Simulation summary

| formula | space group | case | theory | calculated band gap E$_{g}$ [eV] |
|---|---|---|---|---|
| Lu6ZnInC2 | P4/mmm | +1.5% shear strain between [001] and [110] | PBEsol | 0.00 |